1. monoclinic BiGa2AlSe6 (C2/c, No. 15), absolute temperature 300 K: r²SCAN+rVV10 cubic anharmonic force as a percentage of the harmonic force at classical thermal displacements 18, percent of heat-carrying phonon scattering due to four-phonon processes 17, off-diagonal contribution to lattice thermal conductivity in percent 9